Computed values

formula, symmetry, functional, average Bader volume of C [Å^3], average Bader volume of H [Å^3], average Bader volume of O [Å^3], average Bader volume of N [Å^3]
C18H17N3O, P21, r²SCAN+rVV10, 10.0, 6.3, 16.8, 14.5